compound  space group  theory  result
β′-NbRu  -  r²SCAN  bare intraband plasma frequency ħω_p 7.17 eV; first (lowest) plasmon energy 10.47 eV; solar absorptance of an opaque sample 37 %; visible light transmittance of a 10 nm film 13 %; width of the photon-energy range with hyperbolic dispersion 0.00 eV; interband ε2 averaged over 800–2500 nm 24
Li2Fe3PtO8  R-3m  r2SCAN+U  bare intraband plasma frequency ħω_p 1.49 eV; solar absorptance of an opaque sample 82 %; visible light transmittance of a 10 nm film 78 %; width of the photon-energy range with hyperbolic dispersion 0.00 eV; interband ε2 averaged over 800–2500 nm 2.3
BaMnGa3  Pm-3m  r²SCAN  bare intraband plasma frequency ħω_p 1.51 eV; first (lowest) plasmon energy 12.09 eV; solar absorptance of an opaque sample 50 %; visible light transmittance of a 10 nm film 24 %; interband ε2 averaged over 800–2500 nm 24
V3Mo2Fe  P4/mmm  r²SCAN  bare intraband plasma frequency ħω_p 4.48 eV; lowest principal unscreened plasma frequency 2.80 eV; first (lowest) plasmon energy 11.99 eV; localized surface plasmon resonance quality factor −ε1/ε2 at 633 nm 0.05; solar absorptance of an opaque sample 35 %; visible light transmittance of a 10 nm film 15 %
TmTc2  P6_3/mmc  r²SCAN  bare intraband plasma frequency ħω_p 4.20 eV; first (lowest) plasmon energy 10.34 eV; localized surface plasmon resonance quality factor −ε1/ε2 at 633 nm 0.32; solar absorptance of an opaque sample 33 %; visible light transmittance of a 10 nm film 16 %; width of the photon-energy range with hyperbolic dispersion 0.00 eV
cubic CuRh2O4  -  r2SCAN+U  bare intraband plasma frequency ħω_p 1.84 eV; first (lowest) plasmon energy 8.48 eV; solar absorptance of an opaque sample 73 %; visible light transmittance of a 10 nm film 61 %; interband ε2 averaged over 800–2500 nm 4.6
Ag5Ga2Al4  C2/m  r²SCAN  bare intraband plasma frequency ħω_p 5.11 eV; lowest principal unscreened plasma frequency 4.55 eV; first (lowest) plasmon energy 11.09 eV; localized surface plasmon resonance quality factor −ε1/ε2 at 633 nm 0.86; solar absorptance of an opaque sample 25 %; visible light transmittance of a 10 nm film 16 %
V4FeRh  P4/mmm  r²SCAN  bare intraband plasma frequency ħω_p 3.47 eV; lowest principal unscreened plasma frequency 2.90 eV; first (lowest) plasmon energy 12.17 eV; solar absorptance of an opaque sample 36 %; visible light transmittance of a 10 nm film 14 %; width of the photon-energy range with hyperbolic dispersion 0.00 eV
Y2Rh2Cu  Immm  r²SCAN  bare intraband plasma frequency ħω_p 4.10 eV; lowest principal unscreened plasma frequency 3.65 eV; first (lowest) plasmon energy 9.88 eV; solar absorptance of an opaque sample 45 %; visible light transmittance of a 10 nm film 27 %; width of the photon-energy range with hyperbolic dispersion 0.00 eV
Y4CuSe2S  P2/m  r²SCAN  bare intraband plasma frequency ħω_p 2.88 eV; lowest principal unscreened plasma frequency 2.52 eV; first (lowest) plasmon energy 16.07 eV; localized surface plasmon resonance quality factor −ε1/ε2 at 633 nm 0.11; solar absorptance of an opaque sample 54 %; visible light transmittance of a 10 nm film 54 %
Sc4Pd2AuZn  R-3m  r²SCAN  bare intraband plasma frequency ħω_p 5.15 eV; lowest principal unscreened plasma frequency 4.74 eV; first (lowest) plasmon energy 12.19 eV; localized surface plasmon resonance quality factor −ε1/ε2 at 633 nm 0.57; solar absorptance of an opaque sample 40 %; visible light transmittance of a 10 nm film 57 %
Ca5Ga2Al3Sn  P-6m2  r²SCAN  bare intraband plasma frequency ħω_p 2.44 eV; lowest principal unscreened plasma frequency 2.33 eV; first (lowest) plasmon energy 12.54 eV; localized surface plasmon resonance quality factor −ε1/ε2 at 633 nm 0.02; solar absorptance of an opaque sample 45 %; visible light transmittance of a 10 nm film 21 %
Sc3GeN  Cmcm  r²SCAN  bare intraband plasma frequency ħω_p 3.38 eV; lowest principal unscreened plasma frequency 1.42 eV; first (lowest) plasmon energy 14.55 eV; solar absorptance of an opaque sample 55 %; visible light transmittance of a 10 nm film 37 %; width of the photon-energy range with hyperbolic dispersion 0.00 eV
Zr3Rh4Cu  Pmmm  r²SCAN  bare intraband plasma frequency ħω_p 4.19 eV; lowest principal unscreened plasma frequency 3.51 eV; first (lowest) plasmon energy 12.25 eV; solar absorptance of an opaque sample 46 %; visible light transmittance of a 10 nm film 19 %; width of the photon-energy range with hyperbolic dispersion 0.00 eV
MgZn2In  P4/mmm  r²SCAN  bare intraband plasma frequency ħω_p 9.90 eV; lowest principal unscreened plasma frequency 9.65 eV; first (lowest) plasmon energy 11.70 eV; localized surface plasmon resonance quality factor −ε1/ε2 at 633 nm 1.8; solar absorptance of an opaque sample 13 %; visible light transmittance of a 10 nm film 13 %
LaIrSi2  R-3m  r²SCAN  bare intraband plasma frequency ħω_p 3.48 eV; lowest principal unscreened plasma frequency 2.79 eV; first (lowest) plasmon energy 15.81 eV; solar absorptance of an opaque sample 49 %; visible light transmittance of a 10 nm film 38 %; width of the photon-energy range with hyperbolic dispersion 0.00 eV
CaRu2C2  Fddd  r²SCAN  bare intraband plasma frequency ħω_p 2.74 eV; lowest principal unscreened plasma frequency 2.21 eV; first (lowest) plasmon energy 13.97 eV; solar absorptance of an opaque sample 52 %; visible light transmittance of a 10 nm film 22 %; width of the photon-energy range with hyperbolic dispersion 0.00 eV
Fe2Al3Si3  P21/c  r²SCAN  bare intraband plasma frequency ħω_p 1.96 eV; lowest principal unscreened plasma frequency 1.12 eV; solar absorptance of an opaque sample 53 %; visible light transmittance of a 10 nm film 21 %; interband ε2 averaged over 800–2500 nm 15
La2PdPtSn4  Amm2  r²SCAN  bare intraband plasma frequency ħω_p 3.99 eV; lowest principal unscreened plasma frequency 2.96 eV; first (lowest) plasmon energy 12.55 eV; solar absorptance of an opaque sample 46 %; visible light transmittance of a 10 nm film 28 %; width of the photon-energy range with hyperbolic dispersion 0.00 eV
TiRh5  Cmmm  r²SCAN  bare intraband plasma frequency ħω_p 5.24 eV; lowest principal unscreened plasma frequency 4.11 eV; first (lowest) plasmon energy 9.64 eV; localized surface plasmon resonance quality factor −ε1/ε2 at 633 nm 0.39; solar absorptance of an opaque sample 26 %; visible light transmittance of a 10 nm film 10 %
Ca2Pd4Ga5  Fmmm  r²SCAN  bare intraband plasma frequency ħω_p 4.43 eV; lowest principal unscreened plasma frequency 3.84 eV; first (lowest) plasmon energy 12.75 eV; localized surface plasmon resonance quality factor −ε1/ε2 at 633 nm 0.44; solar absorptance of an opaque sample 37 %; visible light transmittance of a 10 nm film 35 %
Ni3Ga7  Im-3m  r²SCAN  bare intraband plasma frequency ħω_p 4.93 eV; first (lowest) plasmon energy 15.13 eV; solar absorptance of an opaque sample 38 %; visible light transmittance of a 10 nm film 13 %; interband ε2 averaged over 800–2500 nm 33
Y2RuIrGa4  Amm2  r²SCAN  bare intraband plasma frequency ħω_p 4.20 eV; lowest principal unscreened plasma frequency 3.48 eV; first (lowest) plasmon energy 16.00 eV; solar absorptance of an opaque sample 42 %; visible light transmittance of a 10 nm film 30 %; width of the photon-energy range with hyperbolic dispersion 0.00 eV
SrCaAg4  Imm2  r²SCAN  bare intraband plasma frequency ħω_p 4.80 eV; lowest principal unscreened plasma frequency 4.29 eV; first (lowest) plasmon energy 8.02 eV; localized surface plasmon resonance quality factor −ε1/ε2 at 633 nm 0.76; solar absorptance of an opaque sample 31 %; visible light transmittance of a 10 nm film 35 %